Q: What does r²SCAN+rVV10 give for an adsorbed Sn monomer on Si(100)-(2×1) with one Cl at each end of every surface dimer (remark: the adatom is metastable, as it's lower once it enters or rearranges the surface)?
A: The nearest Cl neighbor distance at the minimum-energy binding site is 2.89 Å, the adatom z coordinate at its ground-state site, with the clean surface's topmost atom at z = 0 is 0.51 Å, the atoms-in-molecules (AIM) charge at the lowest-energy site is 0.66 e and the absolute Hirshfeld spin moment of the adatom at its most stable site is 0.00 μ_B.

Task: estimate the r²SCAN+rVV10 result for an isolated Ru adatom on Ru(0001) carrying one Cl atom per four surface atoms (remark: the adatom is metastable, as it's lower once it enters or rearranges the surface; the slab's magnetism may be an artefact; the added element's arrangement is assumed).
Answer: nearest Cl neighbor distance at the minimum-energy binding site 2.30 Å, adatom z coordinate at its ground-state site, with the clean surface's topmost atom at z = 0 -0.12 Å, atoms-in-molecules (AIM) charge at the lowest-energy site 0.40 e and absolute Hirshfeld spin moment of the adatom at its most stable site 0.00 μ_B